{"formula": "Mg2GeSe4", "sg": "Pnma", "xc": "strained cells' stresses (r2SCAN)", "longitudinal modulus CL as entered in AMSET [GPa]": 83}
{"formula": "ScMo2O6", "sg": "P21, #4", "xc": "r2SCAN+U", "elastic shear modulus [GPa]": 96, "elastic modulus (E) [GPa]": 250}
{"formula": "KLi2P", "sg": "P6/mmm, #191", "xc": "HSE06", "E_f [eV atom⁻¹]": -0.55}
{"formula": "In2GeTe4", "sg": "I-4, #82", "xc": "r2SCAN+rVV10 with the gap of HSE06, with independent particles", "max. principal optical refractive index extrapolated to zero photon energy": 3.26, "single-oscillator energy E0 [eV]": 3.0}
{"formula": "V8Ru", "sg": "I4/mmm", "xc": "r2SCAN", "elastic shear modulus [GPa]": 45, "elastic modulus (E) [GPa]": 127}
{"formula": "ordered AgGaSe0.5S1.5", "sg": "C2, #5", "xc": "r2SCAN", "a-axis lattice thermal conductivity at room temperature (r2SCAN, phonon BTE) [W m⁻¹ K⁻¹]": 0.76, "component of the lattice thermal conductivity tensor along b at room temperature (DFT-r2SCAN, BTE) [W m⁻¹ K⁻¹]": 0.74, "lattice thermal conductivity along the c axis at room temperature (BTE, r2SCAN) [W m⁻¹ K⁻¹]": 0.85, "r2SCAN BTE mean free path Λ50 at 50% thermal conductivity accumulation at room temperature [nm]": 7.0, "isotope-pure κph at room temperature, averaged over directions (BTE, r2SCAN) [W m⁻¹ K⁻¹]": 0.77, "4ph scattering rate Γ_4ph normalised by the total rate for heat-carrying modes at room temperature (BTE with r2SCAN force constants) [%]": 28.3}
{"formula": "CuGaTeS", "sg": "I212121, #24", "xc": "r2SCAN", "crystal density [g cm⁻³]": 5.35, "energy relative to the most stable decomposition products [meV atom⁻¹]": 66, "energy of cohesion [eV atom⁻¹]": 3.45}
{"formula": "YHfZr2N4", "sg": "R3m, #160", "xc": "r2SCAN", "E_f [eV atom⁻¹]": -1.95}